{"formula": "monoclinic hafnium oxide", "case": "Hg(Hf), net spin 1 μB at charge +1 and 0 μB at charge 0", "xc": "HISS", "remark": "such values missed their lab check", "emission FWHM at 0 K for electron capture in charge state +1 [eV]": 0.47}
{"formula": "4H-silicon carbide", "case": "(v(Si)–v(Si)) defect complex, on the hexagonal site of Si and the quasi-cubic site of Si, net spin 6 μB at charge -2 and 5 μB at charge -3, in a metastable form at charge -2 and -3", "xc": "r2SCAN", "remark": "the same atoms are lower as another defect; the pair isn't bound at some charges; such values missed their lab check", "PL FWHM (0 K, hole capture, initial charge -3) [eV]": 0.35}